Crystal & Method & Remark & Energy change on exchange with a top-layer atom [eV] \\
\hline
a single Rh adatom on Cu(110) & r²SCAN+rVV10 & - & -0.333 \\
lone Rh adatom on Rh(111) capped with one pseudomorphic Cu monolayer & PBEsol & the added element's arrangement is assumed & -1.223 \\
a single Ir adatom on Ru(10-10) & PBEsol & - & -0.196 \\
one adsorbed Cu atom on an Al(100) substrate & r²SCAN+rVV10 & - & 0.181 \\
Co monomer on Ta(110) with a quarter of the first-layer atoms replaced by Sn & r²SCAN+rVV10 & functionals disagree on its spin; the added element's arrangement is assumed & -0.718 \\
single Mo adatom on fcc Co(100) & RPBE & - & -0.441 \\
Ru monomer on Mo(110) with a quarter of the first-layer atoms replaced by Cr & PBEsol & the added element's arrangement is assumed & 0.619 \\
a single Ru adatom on one layer of pseudomorphic Ag on W(110) & r²SCAN+rVV10 & the clean slab's structure differs between functionals; the added element's arrangement is assumed & -3.115 \\
a single Ir adatom on two layers of pseudomorphic Cu on Ir(111) & r²SCAN+rVV10 & the adatom is metastable, as it's lower once it enters or rearranges the surface; it's partly embedded in the top layer; the program warned about an electronic state; the added element's arrangement is assumed & -1.250 \\